## Sr2Cu4Ge3Si in P-4m2
r2SCAN meta-GGA results
copper 3d occupation number per atom: 9.7
DOS-weighted average of E − EF over occupied Cu 3d states: -3.40 eV
germanium 4s occupation number per atom: 1.6
DOS-weighted average of E − EF over occupied Ge 4s states: -8.52 eV
germanium 4p occupation number per atom: 3.5
DOS-weighted average of E − EF over occupied Ge 4p states: -2.75 eV

## InNpO4 in Cmmm
r2SCAN+U results
neptunium 5f occupation number per atom: 3.6
normalized first moment of the occupied Np 5f projected density of states about the VBM: -1.64 eV
oxygen 2p occupation number per atom: 4.7
normalized first moment of the occupied O 2p projected density of states about the VBM: -3.08 eV